Crystal & Case & Method & Remark & Activation barrier from the separately adsorbed reactants [eV] \\
\hline
Mo(110) surface reaction step MoF$_5$(s) + AlH$_3$(s) → AlH$_3$F(s) + MoF$_4$(s), with (s) denoting an adsorbed surface species & - & r2SCAN+rVV10//rev-vdW-DF2 & the same calculation in rev-vdW-DF2 missed its lab check; a reactant or product has no intact minimum; further bonds break past the saddle & 0.80 \\
the reaction Ru(dmpd)* + H* → Ru* + Hdmpd* on Ru(10-15) & Hdmpd: 2,4-dimethyl-1,3-pentadiene, dmpd: 2,4-dimethylpentadienyl & optB88-vdW//rev-vdW-DF2 & the same calculation in rev-vdW-DF2 missed its lab check; the saddle is only one stage's, and another may be higher; DFT didn't follow the whole path & 1.32 \\